First-principles data

- PtNi3Cu2Al4 in No. 156, (11-20) surface, 8.0 Å film: DFT (r2SCAN) DOS within ~0.2 eV of EF 0.499 states/eV per atom
- Fe2Zr3Si4, (010) film, about 8 Å thick (on the ordered crystal's own axes), with Cu for the outermost Fe: HISS DOS within ~0.2 eV of EF 0.317 states/eV per atom
- Mo2Sb3 in No. 12, (100) surface, 5.9 Å film: DFT (LDA) DOS within ~0.2 eV of EF 0.455 states/eV per atom
- PtNi4Cu4 in No. 139: DFT (LDA) DOS within ~0.2 eV of EF 1.115 states/eV per atom
- L12 YbIn3, (111) surface, 7.9 Å film: DFT (LDA) DOS within ~0.2 eV of EF 0.639 states/eV per atom
- Sc2SbSe in P-6m2, (11-20) surface, 3.9 Å film: r²SCAN+SOC DOS within ~0.2 eV of EF 0.610 states/eV per atom
- TiSn2S6 in No. 148: DFT (LDA) (remark: doubtful: it relaxed to a cell whose proportions differ from the given one's by over 8%) DOS within ~0.2 eV of EF 0.242 states/eV per atom
- WPtAu in P4/nmm, (100) surface, 4.2 Å film: BLYP (remark: doubtful) DOS within ~0.2 eV of EF 0.757 states/eV per atom
- Ta2Ni3Zn in P63/mmc, (10-10) surface, 8.4 Å film: HSEsol DOS within ~0.2 eV of EF 0.620 states/eV per atom
- AuAg4Sn, (010) surface slab, about 9 Å thick (on the ordered crystal's own axes), with In for the outermost Sn: HSEsol DOS within ~0.2 eV of EF 0.310 states/eV per atom
- Mg4ZnSn3 in P4/mmm, (110) surface, 6.8 Å film: hybrid DFT (HSE06) DOS within ~0.2 eV of EF 0.366 states/eV per atom
- Ti2NbIn in No. 123, (110) surface, 9.4 Å film: DFT (r2SCAN) DOS within ~0.2 eV of EF 1.265 states/eV per atom
- half-Heusler MgPdSb, (110) surface, 6.6 Å film: hybrid DFT (HSE06) DOS within ~0.2 eV of EF 0.583 states/eV per atom
- U2Pt2In in P4/mbm, (100) surface, 3.8 Å film: PBEsol+D3(BJ)-ATM (remark: not the ground state) DOS within ~0.2 eV of EF 2.700 states/eV per atom, spin polarisation in the vicinity of the Fermi level 60.07 %, maximum site-projected spin moment 2.091 μ_B
- LaCoPdSb2 in No. 129, (110) surface, 6.8 Å film: DFT (PBEsol) DOS within ~0.2 eV of EF 0.842 states/eV per atom
- ZrIr2 in I41/amd, (001) surface, 6.2 Å film: r²SCAN+SOC DOS within ~0.2 eV of EF 1.024 states/eV per atom
- SrPdAl3 in No. 107, (100) surface, 10.8 Å film: hybrid DFT (HSE06) (remark: doubtful) DOS within ~0.2 eV of EF 0.459 states/eV per atom
- Pt3Te2 in No. 155, (0001) surface, 10.6 Å film: hybrid DFT (HSE06) DOS within ~0.2 eV of EF 0.365 states/eV per atom
- ScHf2N3 in No. 164, (11-20) surface, 9.5 Å film: DFT (PBEsol) DOS within ~0.2 eV of EF 0.464 states/eV per atom
- HfTaSi in No. 129: DFT (r2SCAN) DOS within ~0.2 eV of EF 0.371 states/eV per atom
- ScPdCuSn in F-43m, (110) surface, 9.1 Å film: hybrid DFT (HSE06) DOS within ~0.2 eV of EF 0.267 states/eV per atom
- Ta8V in I4/mmm, (110) surface, 13.8 Å film: hybrid DFT (HSE06) DOS within ~0.2 eV of EF 1.057 states/eV per atom
- WRu2Zn in No. 123: DFT (PBEsol) DOS within ~0.2 eV of EF 0.525 states/eV per atom, Fermi velocity averaged over the Fermi surface 3.991 10⁵ m/s, GH 93.84 GPa, polycrystalline Young's modulus (Hill) 250.9 GPa, elastic stiffness c11 334.5 GPa, elastic stiffness c12 254.7 GPa
- Ti4IrCu, (110) film, about 8 Å thick: BEEF-vdW DOS within ~0.2 eV of EF 1.117 states/eV per atom
- RuNi2Cu2 in No. 166: WC DOS within ~0.2 eV of EF 0.898 states/eV per atom
- La4YGa5 in No. 123, (110) surface, 7.8 Å film: r²SCAN+SOC DOS within ~0.2 eV of EF 1.044 states/eV per atom
- Sr3Bi2O in No. 63, (110) surface, 3.8 Å film: r²SCAN+D3(BJ) DOS within ~0.2 eV of EF 1.113 states/eV per atom
- Ti5Au2Al in No. 139: r²SCAN+SOC DOS within ~0.2 eV of EF 0.867 states/eV per atom
- TaRuCoZn in F-43m, (110) surface, 8.5 Å film: DFT (PBEsol) DOS within ~0.2 eV of EF 0.635 states/eV per atom
- Ni3AuBi8 in No. 148, (0001) surface, 7.5 Å film: DFT (r2SCAN) (remark: doubtful: the cells may differ in a second way, such as a distortion that only some of them made, so their differences needn't come from the stated change) DOS within ~0.2 eV of EF 0.569 states/eV per atom
- Nb5Bi in No. 65, (100) surface, 6.9 Å film: DFT (r2SCAN) (remark: doubtful) DOS within ~0.2 eV of EF 0.875 states/eV per atom
- Ag7Cu2 in C2/m, (100) surface, 8.6 Å film: hybrid DFT (HSE06) DOS within ~0.2 eV of EF 0.242 states/eV per atom